Simulation summary

crystal  system  method  remark  ionization energy [eV]
ZrSnS<sub>4</sub>  two-dimensional structure  LDA  -  6.52
SnTe  two-dimensional structure  PBE  -  4.14
Bi<sub>2</sub>Te<sub>3</sub>  two-dimensional structure  r²SCAN  -  5.65
Ga<sub>2</sub>SeS  two-dimensional structure  HSE03  doubtful  6.61
GeSe  two-dimensional structure, in-plane ε<sub>xx</sub> = ε<sub>yy</sub> = +1.5%  RPBE  -  4.30
SnSeS  sheet  PBEsol  doubtful  6.51
SnBrI  two-dimensional structure  PW91  doubtful  5.88
CdBr<sub>2</sub>  two-dimensional structure  PBEsol  -  7.18
Bi<sub>2</sub>Te<sub>2</sub>Se  two-dimensional structure  HSE06@PBE  -  5.63
InSe  two-dimensional structure  PBE+D4  -  6.00
GeTe  two-dimensional structure  PBE  -  4.47
BSb  two-dimensional structure  HSE06@PBE  -  4.66